DFT (LDA) run on Sr2CuZn (#160) finished: heat of formation = -0.14 eV per atom
DFT (r2SCAN) run on MgAs2O6 (#162), under uniaxial strain of -2.4% in the [11-20] direction finished: lowest optical phonon frequency at Γ (imaginary shown as negative) = 196.3 cm^-1
DFT (PBEsol) run on hexagonal Mn3Ge, (0001) plane strained biaxially by +2.4% finished: average DOS within approximately ±0.2 eV of the Fermi level = 1.242 states/eV per atom, spin polarization near E_F = 43.49 %, maximum spin magnetic moment on a single atom = 1.513 μB, strain energy = 16.47 meV atom⁻¹, average in-plane stress (tensile positive) = 9.306 GPa [expt.: unstrained Mn3Ge (D0_19, P63/mmc): ordered moment 2.4 μB (for Mn, 77 K, composition Mn3.4Ge)]
hybrid DFT (HSE06) run on TaFeIr2 (I-4m2) (remark: not the ground state) finished: computed energy gap = 0.00 eV
r²SCAN+rVV10 run on LaNi2Ga5 (#71) finished: average DOS within approximately ±0.4 eV of the Fermi level = 0.319 states/eV per atom
PET-OMAD-S (machine-learned potential) run on Ga2Al2N3As (Cmm2) finished: heat of formation = -0.57 eV per atom
DFT (r2SCAN) run on CaBeSbH (P3m1) finished: computed energy gap = 1.59 eV
DFT (r2SCAN) run on Ti3CN2 (#71) finished: average DOS within approximately ±0.2 eV of the Fermi level = 0.350 states/eV per atom, Drude ħω_p (rms average over x, y and z) = 6.201 eV, direction-averaged ρλ = 8.528 10⁻¹⁶ Ω m²
DFT (r2SCAN) run on WAlO4 (#12), (001) plane strained biaxially by +1% finished: computed energy gap = 1.39 eV
DFT (r2SCAN) run on La2Co3AgSi4 (C222) finished: magnetic moment per atom = 0.33 μB per atom
DFT (r2SCAN) run on Ba2SrCl6 (#189) finished: total (electronic + ionic) dielectric constant = 9.6
M06-SX run on Pb2ZnO2Cl2 (#12) finished: computed minimum direct band gap = 3.959 eV